First-principles data

Calculations on MnFe2Al in I4/mmm (at 6 GPa) with r2SCAN yield a computed band-gap energy of 0.00 eV.